Au1 Ca1 Zn2 in Cmcm / r2SCAN meta-GGA / width of the hyperbolic frequency range: 0.00 eV / mean imaginary dielectric constant ε₂ due to interband transitions at wavelengths of 800 to 2500 nm: 55
Br8 Na6 Tl1 in Fm3̄m / r2SCAN+rVV10 / DOS at the Fermi level: 0.11 per eV per atom
RbLiHg2F8 in P-1 / r2SCAN meta-GGA / Li–F nearest-neighbor distance: 1.90 Å / Hg–F nearest-neighbor distance: 2.05 Å / Rb–F nearest-neighbor distance: 2.73 Å
Ir1 Sn2 Sr1 in P2₁/m / r2SCAN meta-GGA / DOS at the Fermi level: 0.49 per eV per atom